Compound  Case  Method  Remark  Result
Si(111) with a full layer of H, one on each top Si atom  etch step (*Si)SiCl3 + HCl(g) → *SiH + SiCl4(g) (HCl breaking the last Si-Si back bond; once the site has reacted with 2 HCl), simulation cell with a 1.15 nm² cross-section parallel to the surface  ωB97M-V//r²SCAN+rVV10  not checked against measurements; other bonds change too; the product probably lies well above its usual form  overall reaction energy, separated reactants to separated products -0.46 eV
Cl atom transfer from adsorbed SiClF3 to the Si-terminated Mo3Si(110) surface, leaving SiF3*  -  rev-vdW-DF2  not checked against measurements  ΔE_rxn (species adsorbed separately) -0.75 eV
surface reaction SiH2Cl2(a) → SiHCl2(a) + H(a) on the Si termination of CoSi2(111) in the presence of 16.1 preadsorbed Si atoms per nm²  1.12 nm² of surface per periodic cell  optB88-vdW//rev-vdW-DF2  not checked against measurements  ΔE_rxn (species adsorbed separately) -0.82 eV
amorphous SiO2 with 4.1 OH per nm²  reaction O-H* + O-InMe2* → (O)2InMe* + CH4 (later ligand exchange; following O-H* + InMe3 → O-InMe2* + CH4; the grafted In is bonded to one O of the surface), 1.45 nm² cell  HSE06-D3(BJ)//r²SCAN+rVV10  not checked against measurements; one patch of a glass that a learned potential made  reaction energy ΔE_r to the isolated products -0.04 eV; energy of reaction to the adsorbed products (desorption not included) 0.11 eV
cyclo[CH(O)CHCHCHCH]_ad + O_ad → cyclo[CCH(O)CHCHCH]_ad + OH_ad on the (10-15) surface of Ru  -  optB88-vdW//rev-vdW-DF2  not checked against measurements  ΔE_rxn (species adsorbed separately) 0.36 eV
reaction MoCl5* + B* → MoCl4* + BCl* on the Mo(110) surface  -  optB88-vdW//rev-vdW-DF2  this method puts whole depositions too far uphill  ΔE_rxn (species adsorbed separately) -0.73 eV
*CH3CHOH → *CH2CHOH + *H over Ni(111)  -  RPBE//rev-vdW-DF2  not checked against measurements  ΔE_rxn (species adsorbed separately) -0.07 eV
CH2NCH2* -> CH2NCH* + H* on δ-Ni2Si(100) with Ni termination, in the b < a < c setting  -  r²SCAN+rVV10//rev-vdW-DF2  not checked against measurements  ΔE_rxn (species adsorbed separately) 0.42 eV
pristine (100) surface of TiN  reaction [C4H9O3P]H* + MoCl5 → [C4H9O3P]MoCl4* + HCl at a full inhibitor layer of butylphosphonic acid (bound by BuPO3H2 → PC4H10O3* + ½ H2; 5.6 per nm²), less one molecule per cell,, cell footprint 1.78 nm²  optB88-vdW//r²SCAN+rVV10  not checked against measurements; other bonds change too  reaction energy to the adsorbed products, relative to the separated reactants -0.46 eV
reaction of adsorbed IrCl(CO)3 with adsorbed SiCl3 to give adsorbed Ir(CO)3 and SiCl4 on silicon-terminated IrSi(011) (lattice constants b < a < c)  -  rev-vdW-DF2  this method puts whole depositions too far uphill  ΔE_rxn (species adsorbed separately) 0.81 eV
reaction CH2CHCO* + O* → CHCHCO* + OH* on the Co(0001) surface  -  r²SCAN+rVV10//rev-vdW-DF2  not checked against measurements  ΔE_rxn (species adsorbed separately) 0.10 eV
fragmentation of Ir(211)-bound SiH2OC(CF3)(CHC(CF3)(O)) into SiH2 and hexafluoroacetylacetonate (hfac) adsorbates  hfac: hexafluoroacetylacetonate  optB88-vdW//rev-vdW-DF2  not checked against measurements; a pose with a barely broken bond is lower  ΔE_rxn (species adsorbed separately) 0.01 eV
reaction Rh(CH3)(CO)2* + H* → Rh(CO)2* + CH4* on the Al/Rh-terminated RhAl(110) surface  -  optB88-vdW//rev-vdW-DF2  this method puts whole depositions too far uphill  ΔE_rxn (species adsorbed separately) -0.62 eV
4H-SiC(0001) surface with one OH group bonded to each topmost Si  reaction O-H* + MoOCl4 → O-MoOCl3* + HCl, cell footprint 0.98 nm²  HSE06-D3(BJ)//r²SCAN+rVV10  not checked against measurements; on the hexagonally stacked one of this polytype's two terraces  reaction energy to the adsorbed products, relative to the separated reactants 0.31 eV; overall reaction energy, separated reactants to separated products 0.58 eV; E(separated products) − E(separated reactants), with the surface annealed 0.08 eV; byproduct desorption energy, E_des 0.27 eV
decomposition of adsorbed Zn(C2H5)(hfac) to adsorbed Zn(C2H5) and adsorbed hfac on Rh(111)  hfac: hexafluoroacetylacetonate  r²SCAN+rVV10//rev-vdW-DF2  this method puts whole depositions too far uphill; the slab's lower magnetic state isn't used  ΔE_rxn (species adsorbed separately) 0.26 eV
amorphous Si3N4 with 4.3 NH2 and 4.3 NH per nm²  reaction [C2H2O2]H* + RuO4 → [C2H2O2]ORuO2(OH)* at a full inhibitor layer of acetic acid (bound by AcOH + NH2* → C2H3O2* + NH3; 4.3 per nm²), 1.16 nm² cell  r²SCAN+rVV10  not checked against measurements; its edge-sharing tetrahedra may be unusually reactive; one patch of a glass that a learned potential made; the slab has a lower form  reaction energy to the adsorbed products, relative to the separated reactants -1.23 eV